Calculated properties

| Compound | Case | Functional | Remark | Si 2p BE shift vs. the same atom without the defect [eV] | Si 2p chemical shift due to initial-state effects, relative to the same atom in the defect-free system [eV] | Final-state component of the Si 2p CLS vs. the same atom in the defect-free cell [eV] |
|---|---|---|---|---|---|---|
| (001)Si/SiO2 structure (model no. 3) | Si atom (bonded to 3 Si at 2.35 to 2.42 Å; 2.0 Å from the defect's centre; 3.9 Å into the Si from the interface) at a Si vacancy (charge 0; 4.8 Å into the Si from the interface) in a stack | PBEsol ΔSCF on HSE06 geometries | atoms' shifts narrowly missed their lab check; one small model of the interface; the frozen core made Si's shifts 12% too large in test molecules | 0.32 | 0.63 | -0.31 |